Computed values

According to r²SCAN+SOC, ScGa3Se2Te4 (R3m) has a near-Fermi-level density of states (DOS, window half-width ≈ 0.2 eV) of 0.305 states/eV per atom.

According to r²SCAN, rock-salt CNb (Fm3̄m, #225) ((110) in-plane biaxial strain of +2%, no out-of-plane cell relaxation) has a near-Fermi-level density of states (DOS, window half-width ≈ 0.2 eV) of 0.370 states/eV per atom, an avg. Fermi velocity vF of 8.074 10⁵ m/s, a Drude ħω_p (rms average over x, y and z) of 7.411 eV, a bulk resistivity × MFP, directional mean of 7.367 10⁻¹⁶ Ω m², a total energy per atom referenced to zero strain of 20.02 meV/atom and an average of the two in-plane principal stresses (tension taken as positive) of 13.56 GPa.

At the SOGGA level, AlTaTiW (F4̄3m, #216) (remark: doubtful: the average over energy may be far from the value at the Fermi level itself, and can even change the other way) shows a near-Fermi-level density of states (DOS, window half-width ≈ 0.2 eV) of 0.345 states/eV per atom.

At the LDA level, Al₂CuGaGe₂Sc₃ (Amm2, #38) shows a near-Fermi-level density of states (DOS, window half-width ≈ 0.2 eV) of 0.509 states/eV per atom.

At the PBEsol level, Ag₃AuSe₂ (R32, #155) (+2% strain applied along the [112̄0] axis) shows a near-Fermi-level density of states (DOS, window half-width ≈ 0.2 eV) of 0.066 states/eV per atom, a total energy per atom referenced to zero strain of 0.631 meV/atom and a uniaxial stress σ (positive in tension) of 0.490 GPa.

According to OFR2, Al₄CuW (I4/mmm, #139) has a near-Fermi-level density of states (DOS, window half-width ≈ 0.2 eV) of 0.146 states/eV per atom.

At the HISS+SOC level, AsBiPSbTi₄ (P2/m, #10) (+1.5% isotropic strain within the (001) plane) shows a near-Fermi-level density of states (DOS, window half-width ≈ 0.2 eV) of 0.368 states/eV per atom, a total energy per atom referenced to zero strain of 4.900 meV/atom and an average of the two in-plane principal stresses (tension taken as positive) of 2.796 GPa.

According to r²SCAN, Ag₃Pt (P4/mmm, #123) has a near-Fermi-level density of states (DOS, window half-width ≈ 0.2 eV) of 0.340 states/eV per atom, an avg. Fermi velocity vF of 9.229 10⁵ m/s, a Drude ħω_p (rms average over x, y and z) of 7.261 eV, an intraband plasma energy for polarisation parallel to the basal plane of 7.615 eV, an unscreened plasma frequency along c of 6.494 eV and a bulk resistivity × MFP, directional mean of 9.652 10⁻¹⁶ Ω m².

At the PBEsol level, TaHf2Mo3Al2 (C2) shows a near-Fermi-level density of states (DOS, window half-width ≈ 0.2 eV) of 1.094 states/eV per atom, an arithmetic mean of the Voigt and Reuss shear moduli of 58.16 GPa, a Hill Young's modulus EH of 157.1 GPa, a polycrystalline Poisson's ratio ν (Hill average) of 0.350, a speed of sound (longitudinal, polycrystalline) of 4.814 km s⁻¹ and a vt (polycrystal) of 2.310 km s⁻¹.

According to PBEsol, AuBa₂CuP₂ (P6̄m2, #187) has a near-Fermi-level density of states (DOS, window half-width ≈ 0.2 eV) of 0.182 states/eV per atom, an arithmetic mean of the Voigt and Reuss shear moduli of 36.06 GPa, a Hill Young's modulus EH of 91.91 GPa, a second-order elastic constant C11 of 126.3 GPa, a second-order elastic constant C12 of 47.51 GPa and a second-order elastic constant C13 of 44.13 GPa.

At the r²SCAN level, Al₃AuCa₃Ge₂ (P6̄2m, #189) shows a near-Fermi-level density of states (DOS, window half-width ≈ 0.2 eV) of 0.138 states/eV per atom.

According to r²SCAN, Ag₂AlY (Fm3̄m, #225) has a near-Fermi-level density of states (DOS, window half-width ≈ 0.2 eV) of 0.336 states/eV per atom, an avg. Fermi velocity vF of 7.149 10⁵ m/s, a Drude ħω_p (rms average over x, y and z) of 4.918 eV and a bulk resistivity × MFP, directional mean of 15.47 10⁻¹⁶ Ω m².

According to HSE06, B₄Ta (P6₃/mmc, #194) has a near-Fermi-level density of states (DOS, window half-width ≈ 0.2 eV) of 0.176 states/eV per atom.

According to optB88-vdW, Ag₅GaZr (P4/mmm, #123) has a near-Fermi-level density of states (DOS, window half-width ≈ 0.2 eV) of 0.825 states/eV per atom.

At the LAK level, Cu2HgSnS2Te2 (Fmm2) shows a near-Fermi-level density of states (DOS, window half-width ≈ 0.2 eV) of 0.058 states/eV per atom.

At the LDA level, AuBaGaLa (F4̄3m, #216) shows a near-Fermi-level density of states (DOS, window half-width ≈ 0.2 eV) of 0.694 states/eV per atom and an avg. Fermi velocity vF of 5.117 10⁵ m/s.

At the PBEsol level, Cu3Au-type Pt₃Ti (under an applied pressure of 4 GPa) shows a near-Fermi-level density of states (DOS, window half-width ≈ 0.2 eV) of 0.421 states/eV per atom and an avg. Fermi velocity vF of 2.631 10⁵ m/s.

At the PBEsol level, Ni₃S (Cmcm, #63) (+4.5% isotropic strain within the (001) plane) shows a near-Fermi-level density of states (DOS, window half-width ≈ 0.2 eV) of 1.216 states/eV per atom, a total energy per atom referenced to zero strain of 28.71 meV/atom and an average of the two in-plane principal stresses (tension taken as positive) of 8.851 GPa.

At the vdW-DF-C09 level, Sr2Cu (Pnnm) shows a near-Fermi-level density of states (DOS, window half-width ≈ 0.2 eV) of 0.598 states/eV per atom, an arithmetic mean of the Voigt and Reuss shear moduli of 5.40 GPa, a Hill Young's modulus EH of 14.99 GPa, a polycrystalline Poisson's ratio ν (Hill average) of 0.388, a speed of sound (longitudinal, polycrystalline) of 2.886 km s⁻¹ and a vt (polycrystal) of 1.234 km s⁻¹.

At the r²SCAN level, IrLaSr (Cmcm, #63) shows a near-Fermi-level density of states (DOS, window half-width ≈ 0.2 eV) of 0.712 states/eV per atom, an arithmetic mean of the Voigt and Reuss shear moduli of 11.89 GPa, a Hill Young's modulus EH of 32.17 GPa, a polycrystalline Poisson's ratio ν (Hill average) of 0.353, a speed of sound (longitudinal, polycrystalline) of 2.739 km s⁻¹ and a vt (polycrystal) of 1.307 km s⁻¹.

At the r²SCAN+SOC level, GaLaNPd (P4/nmm, #129) shows a near-Fermi-level density of states (DOS, window half-width ≈ 0.2 eV) of 0.310 states/eV per atom.

At the LAK level, Ba₂CaNbO₆ (C2/m, #12) shows a near-Fermi-level density of states (DOS, window half-width ≈ 0.2 eV) of 0.918 states/eV per atom.

At the AM05 level, RuB2-type B₂Os shows a near-Fermi-level density of states (DOS, window half-width ≈ 0.2 eV) of 0.203 states/eV per atom.

According to r²SCAN+SOC, V2CSn (R-3m) has a near-Fermi-level density of states (DOS, window half-width ≈ 0.2 eV) of 0.896 states/eV per atom and an avg. Fermi velocity vF of 3.294 10⁵ m/s.

According to HLE17, ReFePt (P3m1) (remark: not the ground state) has a near-Fermi-level density of states (DOS, window half-width ≈ 0.2 eV) of 1.054 states/eV per atom, an avg. Fermi velocity vF of 3.677 10⁵ m/s, a degree of spin polarisation around EF of -16.96 % and a highest spin moment of any atom of 2.736 μB.

At the PBEsol level, AgMnO₂ (C2/m, #12) (+1% isotropic strain within the (100) plane) (remark: not the ground state) shows a near-Fermi-level density of states (DOS, window half-width ≈ 0.2 eV) of 0.236 states/eV per atom, an avg. Fermi velocity vF of 2.275 10⁵ m/s, a degree of spin polarisation around EF of 23.72 %, a highest spin moment of any atom of 3.321 μB, a total energy per atom referenced to zero strain of 1.472 meV/atom and an average of the two in-plane principal stresses (tension taken as positive) of 1.774 GPa.

At the PBEsol level, Au₄RhSc (C2/m, #12) shows a near-Fermi-level density of states (DOS, window half-width ≈ 0.2 eV) of 0.549 states/eV per atom, an arithmetic mean of the Voigt and Reuss shear moduli of 50.36 GPa, a Hill Young's modulus EH of 137.7 GPa, a Drude ħω_p (rms average over x, y and z) of 3.998 eV, a bulk resistivity × MFP, directional mean of 14.70 10⁻¹⁶ Ω m² and a polycrystalline Poisson's ratio ν (Hill average) of 0.367.

According to SOGGA, Ni₃Sn (I4/mmm, #139) has a near-Fermi-level density of states (DOS, window half-width ≈ 0.2 eV) of 0.633 states/eV per atom, an avg. Fermi velocity vF of 3.989 10⁵ m/s, a Drude ħω_p (rms average over x, y and z) of 5.109 eV, an intraband plasma energy for polarisation parallel to the basal plane of 4.357 eV, an unscreened plasma frequency along c of 6.351 eV and a bulk resistivity × MFP, directional mean of 9.211 10⁻¹⁶ Ω m².

According to rVV10, AsCa₂Ge₄P₃ (Pm, #6) (+6.75% shear deformation between [010] and [001]) has a near-Fermi-level density of states (DOS, window half-width ≈ 0.2 eV) of 0.070 states/eV per atom, a total energy per atom referenced to zero strain of 15.16 meV/atom and a shearing stress (τ) of 3.179 GPa.

According to HSE06, Al₃CuIrRu (P2/m, #10) has a near-Fermi-level density of states (DOS, window half-width ≈ 0.2 eV) of 0.284 states/eV per atom.

According to r²SCAN, Zr2Al (I4/mcm) has a near-Fermi-level density of states (DOS, window half-width ≈ 0.2 eV) of 1.043 states/eV per atom.

According to optB88-vdW, IrNbW₂ (P4₂/mmc, #131) has a near-Fermi-level density of states (DOS, window half-width ≈ 0.2 eV) of 1.149 states/eV per atom.